DFT results

Calculations on Pb2SnS2Se (P3m1) with PBE yield a ΔEf of -0.5 eV/atom.
Calculations on Ta3NbAsP3 (Cm) with r2SCAN yield a ΔEf of -0.9 eV/atom.